Computed values

LAK on r²SCAN geometries run on melt-quenched amorphous InGaZnO4 (quench rate 3 K/ps), In atom (neighbours O at 2.00, 2.05 and 2.27 Å; H at 1.81 Å; nearest metal Zn at 3.25 Å; 1.81 Å from the defect) at an O vacancy holding two H (charge 0; as two H on metals; the missing O was bonded to 2 In and 1 Zn; nearest metals In at 2.0 Å, In at 2.1 Å, Zn at 2.2 Å, Ga at 2.9 Å and Zn at 3.3 Å) (remark: such values missed their lab check, which had only other elements; a learned potential made the glass; the sign means little, as η is near 1) finished: quadrupole coupling constant C_Q of ¹¹⁵In = -350 MHz, electric field gradient asymmetry parameter = 0.93
r²SCAN + harmonic transition-state theory run on added oxygen atom in amorphous W2C, mean over cells, no tunneling (remark: not checked against measurements; an unconverged hop may be higher; for H in metallic glasses such barriers are mostly above the measured ones; a learned potential made the glass; may be off by several orders of magnitude) finished: decimal logarithm of diffusivity D in m²·s⁻¹ at T = 25 °C = -48.3, decimal logarithm of diffusivity D in m²·s⁻¹ at T = 100 °C = -39.9, decimal logarithm of diffusivity D in m²·s⁻¹ at T = 400 °C = -25.1
PW6B95-D3(BJ)//ωB97X-D3(BJ) run on vapor-phase ligand metathesis of Rh(CH2CHCH2)3 with AlCl3 giving Rh(CH2CHCH2)2Cl and Al(CH2CHCH2)Cl2 (remark: not checked against measurements) finished: enthalpy of the singlet transition state for step 1 of 2 relative to the separated reactants at 298 K = -61.3 kJ mol⁻¹
ωB97M(2)//PBE0-D3(BJ) run on gas-phase reaction GaH2(NHtBu) → GaH2(NH2) + Me2C=CH2 (remark: not checked against measurements) finished: Δ‡H at 298 K (one step) = 312.7 kJ mol⁻¹
PBEsol run on anatase TiO2:Si (3 Si_Ti per 8 f.u.), one quasi-random cell, stress-free, space group P2, the ideal anatase cell's axes a ≤ b (remark: the same calculation in PBEsol on the r2SCAN+rVV10 structure missed its lab check) finished: high-frequency dielectric constant along a = 5.47, high-frequency dielectric constant along b = 5.47, ε_∞ along c = 5.48
ωB97M-V/SMD//B3LYP-D4 run on aqueous reaction of water with the SiGe model cluster SiH(GeH3)F-GeH3 that breaks the Si–Ge bond, 3 further explicit waters, in pure water, associative path (remark: this method missed its lab check) finished: electronic energy of the product complex relative to the isolated reactants = -108.9 kJ mol⁻¹
PBEsol on HSE06 geometries run on bixbyite In2O3 (space group No. 206), F-F pair (F_O–F_i), charge +1, spin 1/2, about C1 symmetry, nucleus: In with 6 O at 2.11 to 2.21 Å, 4.52 Å from the atom with the most spin finished: indium-115 quadrupole coupling constant eQV_zz/h = -116 MHz, ∫(ρ↑ − ρ↓) dV over the atom's Voronoi cell = 0.003 electrons
r²SCAN-D4//ωB97X-D3(BJ) run on dissociative electron attachment to gas-phase WH2F2 yielding F⁻ and WH2F (remark: not checked against measurements; a ground state's spin is unsure) finished: reaction threshold energy from thermochemistry at 0 K = 2.60 eV
HSE06 (partly with r²SCAN force constants) + T-matrix and Boltzmann transport run on AlN, Ta interstitial (Ta_i), charge +5, no free-carrier scattering, averaged over directions (remark: the same calculation in r2SCAN missed its lab check on dopants that give free carriers; the defect's scattering is probably a little low; rough, as it's largely extrapolated to long waves) finished: lattice thermal conductivity at 300 K for a defect concentration of 1 × 10²¹ cm⁻³ = 18.4 W m⁻¹ K⁻¹
PBEsol run on tetragonal GeO2, As interstitial migration, path: the lowest for long-range travel along one line, charge +3 (remark: a rival form or path lies close; not checked against measurements) finished: lowest eigenvalue of the saddle-point elastic dipole tensor relative to the orientation-averaged ground state (positive for lattice expansion) = -17.3 eV, intermediate principal value of the saddle-point elastic dipole tensor relative to the orientation-averaged ground state (positive = expansive) = -1.6 eV, maximum eigenvalue of the elastic dipole difference P_saddle − ⟨P_gs⟩, with ⟨ ⟩ the average over orientations (positive = expansive) = 12.2 eV
r²SCAN + T-matrix and Boltzmann transport run on 4H-SiC (space group No. 186), Si-site Ni (Ni_Si), 4H polytype, hexagonal (h) Si site, charge -1, 3 unpaired electrons, no free-carrier scattering, 1e20 defects/cm³, 300 K, relaxation-time approximation (remark: this method missed its lab check on dopants that give free carriers; the defect's scattering is probably a little low; leaves out scattering by the defect's spin or reorientation) finished: frequency below which phonons contribute 50% of κ_L = 2.7 THz, phonon mean-free-path threshold below which 50% of heat conduction occurs = 1300 nm
rev-vdW-DF2//r²SCAN+rVV10 run on adsorbate-free TiN(100), reaction Hf(NEtMe)4 → Hf(NEtMe)3* + NEtMe* (dissociative adsorption), 1.16 nm² cell (remark: not checked against measurements) finished: overall reaction energy, from the separated reactants to the product = -1.94 eV, reaction energy ΔE, separated reactants → product, at the most favorable site found = -2.14 eV